First-principles data

* Mn₂Fe₂Co₂SnSi in P4̄m2: HSE06 D(E) averaged from about 0.4 eV below to about 0.4 eV above EF 0.324 states/eV per atom, spin polarization ratio near the Fermi energy -44.59 %, max. atomic spin moment ms 4.023 μB
* Cs2GeCl5Br in I4mm, (100) surface, 3.7 Å film: r2SCAN+SOC (remark: doubtful: it includes the strain energy of another functional's geometry) E_surf 0.14 J/m2
* Fe₃Al₂Ge in P6₃/mmc, (101̄0) face, t_film = 8.4 Å: HSE06 calculated bandgap 0.00 eV
* TiNb₄WC₄ in P1̄, neutral Nb vacancy (site 2 of 2), 30-atom supercell: HSE06 D(E) averaged from about 0.4 eV below to about 0.4 eV above EF 0.288 states/eV per atom
* AuAl in P6̄m2, Al-site Ge, substituted fraction x = 1/12: HSE06 D(E) averaged from about 0.4 eV below to about 0.4 eV above EF 0.235 states/eV per atom
* ZrPt5As in P4/mmm, Sn substituting for As, 1 in 4: PBEsol substitutional energy -0.23 eV
* HfB in Cmcm: optB88-vdW calculated bandgap 0.00 eV [lab value: HfB (cubic, Fm-3m): band gap = 0 eV (a metal, no gap)]
* YLu2Ni3In3 in Amm2: r²SCAN average bond length from Lu to its 11 closest atoms 3.055 angstrom